| formula | symmetry | case | functional | remark | result |
|---|---|---|---|---|---|
| regular Hf-O bond near the a-HfO2/a-InGaZnO4 interface | - | 2.4 Å into the amorphous HfO2 from interface 1, total charge 0, reaction: among the atoms of Hf-O + H2, a step that breaks O-H, Hf-H, Hf-O, Hf-H, Hf-O, Hf-O, Hf-O and Hf-O and forms Zn-O, O-Hf, O-H, Hf-O, Hf-O, Hf-O and O-H | r2SCAN | one path at one site in one model; an end point may not be fully relaxed; not checked against measurements | initial-state energy on the reaction path, measured from the bare neutral site and isolated H2 1.33 eV |
| pyrrole adsorbed on α-cristobalite SiO2(101) with 4.9 single silanols per nm² | - | not dissociated, surface concentration 0.61E14 cm-2 | r2SCAN+rVV10 | this method missed its lab check | E_slab+ads − E_slab − E_ads,free -0.76 eV |
| clean Si(100)-p(2×2) with buckled dimers | - | C atom (bonded to 3 H and C; one of 2 alike) of intact adsorbed AlMe2(OiPr), 0.85 nm⁻² coverage | HSE06 ΔSCF on r2SCAN+rVV10 geometries | not checked against measurements; at best metastable, as a reacted form is lower | C 1s binding energy shift relative to C bonded to 3 H and C in gas-phase AlMe2(OiPr) -0.54 eV |
| the 180° domain wall on (21-30) in wurtzite BeO | - | an IDB* with a kink every 2½ cells, whose step moves those kinks | r2SCAN+rVV10 | not checked against measurements | σDW 258.3 mJ/m²; DW migration barrier (whole wall, one step) 195.3 mJ/m²; electric field that suppresses the barrier to collective motion of the entire domain wall at 0 K 33 MV/cm; ΔP between the adjacent domains 248.6 μC/cm2 |
| BN | F-43m | C on B's site, charge 0, spin 1/2, about C3v symmetry, nucleus: N with 1 C at 1.46 Å and 3 B at 1.56 to 1.60 Å, 1.46 Å from the atom with the most spin, mean of 3 alike | PBEsol on HSE06 geometries | this charge is never the stable one | isotropic hyperfine parameter A_iso of ¹⁴N -1.51 MHz; dipolar hyperfine coupling T of ¹⁴N (A∥ = A_iso + 2T) 0.75 MHz; quadrupolar coupling constant CQ for nitrogen-14 2.26 MHz; site spin magnetisation (Voronoi-cell integration) 0.011 electrons |
| Mo(cyclo[CCHCHCHCHCH]) adsorbed on Si-terminated tetragonal MoSi2(112) precovered with 9.7 Si per nm² | - | 1.24 nm² cell | r2SCAN+rVV10//rev-vdW-DF2 | the same calculation in rev-vdW-DF2 missed its lab check on clean surfaces; the surface itself rearranges; the layer rearranges into a lower form than its reference | formation energy, ΔE_form, using solid Mo, CH4 gas and H2 gas as references 6.35 eV |
| amorphous HfO2 with 6.7 F/nm² | - | reaction Hf(acac)2* + 2 F* → Hf vacancy + HfF2(acac)2(g) at a top Hf atom (originally bonded to 5 F and 1 O), 1.19 nm^2 surface supercell | HSE06-D3(BJ)//r2SCAN+rVV10 | not checked against measurements; a state may be metastable; crowded by its periodic images; one patch of a glass that a learned potential made; the surface is metastable, as it has a lower form | energy cost of releasing the etch product from the surface into the gas phase 4.14 eV |
| gas-phase ligand exchange Ta((CH3)3CN)(N(CH3)2)3 + AlH3 → TaH((CH3)3CN)(N(CH3)2)2 + AlH2(N(CH3)2) | - | - | ωB97X-D3(BJ) | - | bond length r(Ta–N) (reactant 1, reacting bond) 2.00 Å; Mayer bond order in reactant 1 of the Ta–N bond involved in the reaction 1.06; Hirshfeld charge q_Ta in reactant 1 0.67 e; bond distance d(Al–H) (reactant 2, reacting bond) 1.59 Å; Al–H Mayer bond order in the second reactant (reacting bond) 0.95; aluminum partial charge in reactant 2 (Hirshfeld scheme) 0.49 e |
| CH3N(CH2)CH2 adsorbed on Mo(110) | - | - | rev-vdW-DF2 | this method missed its lab check | formation energy (gas-phase references: CH4, NH3, H2) 1.61 eV |
| AlH(CH3)2Cl* + Rh(CO)2* -> Al(CH3)2Cl* + RhH(CO)2* on Al/Rh-terminated RhAl (110) | - | - | r2SCAN+rVV10//rev-vdW-DF2 | this method puts whole depositions too far uphill; a bond is so stretched that an adsorbate may be little more than its pieces | ΔrE for separately adsorbed species 0.53 eV |
| *CH3CO → *CH3C + *O over Ir(111) | - | - | rev-vdW-DF2 | - | C-O separation at the saddle point for the dissociating bond 1.90 Å; magnitude of the imaginary frequency at the transition state in the rigid-slab approximation 495 cm^-1; q_ads(TS), net Bader charge -0.68 e; E_ZPE(TS) − E_ZPE(IS) -0.07 eV |
| La-substituted wurtzite GaN (33.3% cation-site substitution) | - | (0001) thin film under 0% biaxial strain, one quasirandom Ga32La16N48 supercell | r2SCAN+rVV10 | - | average AIM (Bader) charge of Ga 1.59 e; average AIM (Bader) charge of La 1.83 e; average AIM (Bader) charge of N -1.67 e |
| 3C-silicon carbide | - | (V_C–N_C) defect complex, 3C polytype, charge 0, spin 1/2, about Cs symmetry, nucleus: C with 4 Si at 1.87 to 2.02 Å, 3.43 Å from the atom with the most spin, mean of 2 alike | PBEsol on HSE06 geometries | - | isotropic HFCC for ¹³C 42.3 MHz; ¹³C anisotropic hyperfine parameter b (A∥ = a + 2b) 3.65 MHz; site spin magnetisation (Voronoi-cell integration) 0.042 electrons |
| zinc-blende indium phosphide | No. 216 | Si_i defect | r2SCAN+rVV10 with HSE06 band edges | a lower state may be missing; the guest may have taken a host atom's site | lowest stable charge state 0.00 e |
| beta-silicon nitride | No. 176 | Ta_i defect, charge -2, spin 1/2, about C1 symmetry, nucleus: N with 3 Si at 1.70 to 1.82 Å, 3.25 Å from the atom with the most spin | PBEsol on HSE06 geometries | a lower, rearranged state exists | isotropic hyperfine parameter A_iso of ¹⁴N 5.50 MHz; dipolar hyperfine coupling T of ¹⁴N (A∥ = A_iso + 2T) 0.82 MHz; quadrupolar coupling constant CQ for nitrogen-14 -1.90 MHz; site spin magnetisation (Voronoi-cell integration) 0.028 electrons |
| wurtzite Al0.67Sc0.33N with La on 16.7% of the cation sites | - | stress-free, one quasi-random Al24Sc16La8N48 cell, uniform polarization reversal through the layered hexagonal structure | r2SCAN | the same calculation in r2SCAN+rVV10 missed its lab check; real films switch at far lower fields | Ec (intrinsic, max. path slope, forward) 26.1 MV/cm; intrinsic coercive field from the maximum slope of the switching path, backward 27.5 MV/cm |